Calculated properties

According to RPBE on rescaled r2SCAN geometries, a free-standing [010] nanowire (d = 0.61 nm) of Ru2Si [Pnma] (Ru6Si3 per period, 9 atoms in total) has a Fermi-level DOS per atom of 0.876 states/(eV atom).
According to TASK on r2SCAN+rVV10 geometries, a shorted capacitor of polar (Pca21) HfO2 (001) between Si-ended CoSi2(001) electrodes (8 cation planes thick, fluorite-type CoSi2 strained to fit the film, abrupt single-domain model, polarization counted from cubic fluorite) (remark: not checked against measurements; the electrode is strained by up to 5.6%) has an electric field across the film thickness (negative when opposing the polarisation) of 0.0 MV/cm.
At the HSE06 at r2SCAN's lattice level, a defect pair of substitutional phosphorus on the nitrogen site and substitutional phosphorus on the nitrogen site (P_N–P_N) in GaN (Cs geometry, charge q = +2) shows a ⟨d(P–Ga)⟩ over 3 Ga neighbors of the defect P of 2.260 Å.
According to r2SCAN+rVV10 on rev-vdW-DF2 geometries, an ordered monolayer of the amine C6H7N (R-NH2 → RNH2*, R = phenyl) on clean alpha-Al2O3 (1-102) (molecules packed at 2.74 per nm², 2 to a cell) (remark: this kind of calculation missed its lab check; such changes were mostly too negative) has a surface-dipole contribution to the work function change on coating (vacuum-level step, no band bending) of -1.53 eV.